DFT results

DFT-r2SCAN run on Cl solutes at the symmetric Σ3 (111)[1-10] tilt boundary in bcc Mo, substituting for Mo, 5.82 solute atoms per nm² (remark: the solute changed the boundary's structure) finished: nearest-neighbor Cl-Mo distance (shortest) = 2.43 Å, Bader partial charge on the Cl solute = -0.92 e, expansion normal to the boundary relative to the clean boundary = -0.06 Å